Simulation summary

[LDA] (0 1 0)-oriented monoclinic AsIn5NP3 surface [#8], film 8.1 angstroms in thickness: EA = 4.5 eV
[LDA] rhombohedral Br2Cd [#166], sheet, 2L: EA = 3.9 eV
[LDA] (11-20)-oriented rhombohedral C2SiW surface [#160], film 6.2 angstroms in thickness: EA = 4.8 eV
[GGA-PBEsol] MgCd3S3Se [P3m1], (11-20) surface, 4.1 Å film: EA = 3.7 eV
[LDA] (1 1 0)-oriented orthorhombic ordered Mg0.5Cd0.5S0.5Se0.5 surface [#31], film 10.8 angstroms in thickness: EA = 4.4 eV
[r2SCAN+D3(BJ)] monoclinic Pt2Se8SnTi [#8], sheet, 1L: EA = 4.9 eV
[rev-vdW-DF2] TiSn2S6 [P-31m], sheet, 1 layer: EA = 6.4 eV
[GAM] BaCoO2 [P3121], (10-10) surface, 6.6 Å film: EA = 2.6 eV
[rVV10] orthorhombic HgINO3 [#62], sheet, 2L: EA = 4.5 eV
[GGA-PBEsol] (1 1 0)-oriented monoclinic GeSc4Te4 surface [#12], film 3.8 angstroms in thickness: EA = 4.3 eV
[HSE12s] orthorhombic Se4SnZr [#36], sheet, 3L: EA = 4.1 eV
[HISS] (1 0 0)-oriented orthorhombic La2N3OTa surface [#71], film 9.9 angstroms in thickness: EA = 1.5 eV
[LDA] (11-20)-oriented hexagonal AlAsCaO surface [#186], film 7.8 angstroms in thickness: EA = 2.7 eV
[EV93] (1 1 0)-oriented tetragonal ordered Cd0.5Hg0.5Te surface [#122], film 11.5 angstroms in thickness: EA = 3.7 eV
[GGA-PBEsol] SrCa8Bi6 [R-3], (10-11) surface, 14.8 Å film: EA = 2.9 eV
[GGA-PBEsol] LiC2HO2 [P-1], (110) surface, 8.9 Å film: EA = 3.7 eV